Calculated properties

Within transition-state theory on r2SCAN+rVV10 (no better than guessing on published processes), the initial uptake of Mo(C6H6)2 after the inhibitor (dimethylamino)trimethylsilane (100 Pa; a full layer wherever it stays) on pair of bare Mo(110) and, as its reference, amorphous SiO2 with 4.1 OH/nm² (precursor at 10 Pa) (remark: this method missed its lab check on sticking probabilities; first steps on ideal surfaces, not a film's selectivity; one patch of a glass that a learned potential made; the limits are for a further step that takes 1 s or no time; the slab has a lower form; this approach missed its lab check on selectivity; uptake on Mo(110) is rough; uptake on SiO2 is rough) is found to have a log10 uptake-rate ratio, Mo(110) over SiO2, at 150 °C (lower bound) of 31.0, a log10 uptake-rate ratio, Mo(110) over SiO2, at 250 °C (lower bound) of 25.0, an upper bound on log10 of the uptake-rate ratio, Mo(110) to SiO2, at 150 °C of 32.1 and an upper bound on log10 of the uptake-rate ratio, Mo(110) to SiO2, at 250 °C of 28.5.